## triclinic C7H3ClN2O2 in #2, +1.5% biaxial strain in the (001) plane
r2SCAN+rVV10 results
mean electron mass: 9.22 electron masses

## trigonal MgPbTe6Zn4 in #156
GLLB-SC results
mean electron mass: 0.73 electron masses

## orthorhombic C6H13ClN2 in #36, at 3 GPa
r2SCAN+D3(BJ) results
remark: doubtful: two programs disagree under rVV10
mean electron mass: 1.06 electron masses

## anti-B-sesquioxide-type magnesium nitride in #12
SOGGA11 results
mean electron mass: 0.21 electron masses